Calculations on NH adsorbed on bare Mo(110) (coverage 0.89 per nm², intact) with r2SCAN+rVV10 in VASP (remark: this method missed its lab check) yield an adsorption energy, negative when adsorption is favourable of -5.98 eV.

With DFT (PBEsol), we obtain for half-Heusler PtMgSb (r2SCAN structure) a specific Sharvin conductance, (001) plane of 0.653 ×10¹⁵ S/m², a specific Sharvin conductance, (110) plane of 0.634 ×10¹⁵ S/m² and a specific Sharvin conductance, (111) plane of 0.663 ×10¹⁵ S/m².

Calculations on random substitution of aluminum by niobium in Al₃Nb (niobium trialuminide) (No. 139) (D022 structure, 6.2 per 100 lattice sites, or 8% of the Al sites) with DFT (PBEsol) yield a g(EF), electronic density of states per atom at the Fermi level of 0.33 states/(eV atom).

Calculations on the initial uptake of tricarbonyl(cycloheptatriene)molybdenum after the inhibitor acetic acid (100 Pa; a full layer wherever it stays) on TiN(100) (bare) versus OH-terminated a-SiO₂ at 4.1 per nm² (precursor at 10 Pa) with transition-state theory on rev-vdW-DF2//r2SCAN+rVV10 (no better than guessing on published processes) (remark: this method missed its lab check on sticking probabilities; first steps on ideal surfaces, not a film's selectivity; one patch of a glass that a learned potential made; the slab has a lower form; this approach missed its lab check on selectivity; uptake on SiO2 may be too high; uptake on TiN(100) may be too low) yield a log10 of the uptake rate on TiN(100) over that on SiO₂ at 150 °C of -33.5.

With r2SCAN+rVV10, we obtain for tricarbonyl(2,3-dimethylbutadiene)ruthenium adsorbed on TiN(111), with a full layer of NH in the places of the next N (coverage 1.08 per nm², intact) (remark: not checked against measurements; an idealized termination) an adsorption energy, negative when adsorption is favourable of -0.67 eV.

Calculations on the gas-phase reaction CH3CH2OH + Si(O)(OSiH3)2 → Si(OH)(OSiH3)2(OCH2CH3) (second reactant: a molecular model of a silanone, which is an Si=O; surface modeled: silica) with PW6B95-D3(BJ)//ωB97X-D3(BJ) (remark: not checked against measurements) yield a molar reaction enthalpy ΔrH at T = 298 K of -300.2 kJ mol⁻¹.

With r2SCAN meta-GGA, we obtain for a Zn atom (bonded to 4 O; 2.56 Å from the defect) at interstitial H (charge +1; as a hydroxyl; nearest metals Ga at 2.5 Å, Zn at 2.6 Å, Zn at 2.6 Å, Zn at 2.7 Å and Zn at 2.7 Å) in a-In–Ga–Zn–O with cation ratio In:Ga:Zn = 1:3:2 (remark: such values missed their lab check; a learned potential made the glass; the sign means little, as η is near 1) a zinc-67 quadrupolar coupling C_Q of 24.8 MHz and an electric field gradient asymmetry parameter of 0.94.

With HSE06-D3(BJ)//r2SCAN+rVV10, we obtain for the reaction SiH3CH3(g) + H* → SiH2CH3* + H2(g) (exchange with a surface group; the two bonds swap partners) at a surface Si atom on H-passivated Si(001)-2×1 (2.36 nm² cell) (remark: not checked against measurements) an activation energy from the adsorbed state of 2.40 eV, a transition state energy ETS referenced to the non-interacting reactants of 2.06 eV, a transition-state energy relative to the adsorbed products of 2.45 eV and an effective activation barrier E_eff (maximum height of any state above any preceding state, desorption included) of 2.40 eV.

Calculations on aqueous [Co(C3H2O4)2(H2O)2]²⁻ (octahedral, quartet, ligand bound by 4 carboxyl O; ligand, in any protonation state: malonate) with ωB97M-V/SMD//B3LYP-D4 with no outer waters yield an IAO charge on Co of 1.40 e, a mean intrinsic atomic orbital charge per malonate ligand of -1.77 e, a mean IAO partial charge on the H₂O ligands of 0.07 e, a max q_IAO(H) of 0.425 e and a spin population ρs(Co) of 2.78.

Calculations on a neutral K atom interacting with a neutral Cd atom in vacuum (lowest electronic state found, spin-unrestricted) with scalar-relativistic CCSD(T) (remark: unlike r2SCAN's) yield a twice the total spin projection (2S_z) at 0.45 Å of 3.

With DD-RSH-CAM, we obtain for interstitial Au in α-silicon nitride (remark: a lower state may be missing; this method missed its lab check on levels) a spectral width of the emission at room temperature (h⁺ capture, initial q = 0) of 0.63 eV.

With CCSD(T)//ωB97X-D3(BJ), we obtain for gaseous HfF (name: hafnium monofluoride) (remark: not checked against measurements; more diffuse functions might bind the anion more; the ion is at best metastable) an electron affinity E(optimized neutral) − E(optimized anion) of 0.11 eV.

Calculations on a C atom (in C2H5Zn; bonded to 2 H, C and Zn) of the adsorbed product of the step O-H* + ZnEt2 → O-ZnEt* + C2H6 on hydroxyl-terminated α-Al₂O₃(0001) at a bridging OH coverage of 15.3 nm⁻² (coverage 0.73 per nm²) with PBEsol ΔSCF on r2SCAN+rVV10 geometries (remark: its lab check passed, but had no case like this; the product may have lower forms) yield a C 1s binding energy (referenced to the vacuum level of the adsorbate-free surface, calibrated to one measured line) of 288.07 eV.

Calculations on a Ge-for-Sr substitution in cubic strontium titanate (No. 221) with DD-RSH-CAM yield a trap level Et − Ev (2+/0) of 2.67 eV and a trap depth Ec − Et (2+/0) of 1.60 eV.

Calculations on As on Ge's site in diamond-cubic Ge (Fd-3m) (charge +1, no free-carrier scattering) with r2SCAN + T-matrix and Boltzmann transport (remark: this method missed its lab check on dopants that give free carriers) yield a phonon thermal conductivity at room temperature and a defect density of 1 × 10¹⁷ cm⁻³ of 60.4 W m-1 K-1, a lattice thermal conductivity κL (300 K, 1e18 defects/cm³) of 60.4 W m-1 K-1, a lattice thermal conductivity at room temperature for a defect concentration of 1 × 10¹⁹ cm⁻³ of 60.1 W m-1 K-1, a phononic thermal conductivity at room temperature with 1 × 10²⁰ defects per cubic centimeter of 57.9 W m-1 K-1 and a κph (T = 300 K, n_def = 1 × 10²¹ cm⁻³) of 47.4 W m-1 K-1.

Calculations on gaseous MoCl(NCMe) (name: (acetonitrile)chloromolybdenum) with binary-encounter-Bethe (BEB) theory on Hartree-Fock orbitals with an ωB97M-V threshold (remark: not checked against measurements; Hartree-Fock's electronic state may differ from DFT's; a ground state's spin is unsure) yield a total electron ionization (EI) cross-section maximum of 15.5 Å² and an electron energy at the peak of the ionisation cross section of 69 eV.